First-principles data

LDA run on Ge9Si [R3m, No. 160] finished: formation energy = 0.00 eV/atom
LDA run on MgCd2ZnS4 [P3m1] finished: formation energy = -0.93 eV/atom
GGA-PBEsol run on AgLuS2 [R-3m] finished: formation energy = -1.27 eV/atom
LDA run on AlGaLu2O6 [C2/m, No. 12] finished: formation energy = -3.40 eV/atom
MACE-MPA-0 (machine-learned potential) run on NbTaCrC3 [P3m1, No. 156] finished: formation energy = -0.36 eV/atom
GGA-PBEsol run on Pb5S4Te [I-4m2, No. 119] finished: formation energy = -0.25 eV/atom
r²SCAN run on CaCl2, atomically thin sheet finished: formation energy = -2.69 eV/atom
r²SCAN run on SnGeSi2O8 [P3, No. 143] finished: formation energy = -2.29 eV/atom
LAK run on Ni2OTe [P21/m] (remark: doubtful: it includes the strain energy of another functional's geometry) finished: formation energy = -0.46 eV/atom
MACE-MPA-0 (machine-learned potential) run on NaO [Pm-3m] finished: formation energy = -0.84 eV/atom; vs experimental value: Na2O2 (P-62m): formation enthalpy -510.9 kJ/mol (298 K)
RPBE run on MgNaSb [P4/nmm, No. 129] (remark: doubtful: it includes the strain energy of another functional's geometry) finished: formation energy = -0.51 eV/atom
GGA-PBE run on Ti3Si3N8 [R3] (remark: doubtful: it includes the strain energy of another functional's geometry) finished: formation energy = -1.04 eV/atom
LDA run on SnGe2Te3 [P3m1, No. 156] finished: formation energy = -0.12 eV/atom
GGA-PBE run on Sn3CdO4 [Cm] (remark: doubtful: it includes the strain energy of another functional's geometry) finished: formation energy = -1.07 eV/atom
r²SCAN run on Mg2Cl3Br [P-6m2, No. 187] finished: formation energy = -1.86 eV/atom
SCAN run on CuLiAgS2 [I-4m2, No. 119] (remark: doubtful: it includes the strain energy of another functional's geometry) finished: formation energy = -0.35 eV/atom
MACE-MPA-0 (machine-learned potential) run on NiFe5 [P-3m1, No. 164] finished: formation energy = 0.09 eV/atom
MACE-MPA-0 (machine-learned potential) run on SnPbCsI5 [Fmmm, No. 69] finished: formation energy = -0.97 eV/atom
MACE-MPA-0 (machine-learned potential) run on CuMgO2 [I41/amd, No. 141] finished: formation energy = -1.69 eV/atom
GGA-PBEsol run on Ni2SSe [P3m1] (remark: doubtful) finished: formation energy = -0.29 eV/atom
GGA-PBEsol run on Cd4S3Se [P3m1, No. 156] finished: formation energy = -0.62 eV/atom
GGA-PBE run on TiHfPb2O6 [I4/m, No. 87] finished: formation energy = -2.44 eV/atom
PET-MAD-S 1.6 (machine-learned potential) run on Mo3ReS8 [Imm2, No. 44] (remark: doubtful: it includes the strain energy of another functional's geometry) finished: formation energy = -0.85 eV/atom
PET-OMat-S (machine-learned potential) run on Ga13Fe [C2/m, No. 12] finished: formation energy = 0.04 eV/atom
GGA-PBEsol run on CsWN2F [P4/mmm] finished: formation energy = -0.71 eV/atom
LDA run on TiCe [R-3m, No. 166] (remark: doubtful: it includes the strain energy of another functional's geometry) finished: formation energy = 0.27 eV/atom
GGA-PBEsol run on cubic perovskite PbSnO3 [Pm-3m] finished: formation energy = -1.42 eV/atom
GGA-PBE run on Y2MgSe4 [P-6m2, No. 187] finished: formation energy = -1.48 eV/atom
GGA-PBEsol run on CdMgTe2 [P-4m2, No. 115] finished: formation energy = -0.60 eV/atom
PET-MAD-S 1.6 (machine-learned potential) run on PtAg3 [Cmmm] finished: formation energy = -0.02 eV/atom
GGA-PBE run on Bi3CoTb5 [P63/mcm, No. 193] finished: formation energy = -0.62 eV/atom
MACE-MPA-0 (machine-learned potential) run on SnSiO4 [Pmma, No. 51] finished: formation energy = -2.11 eV/atom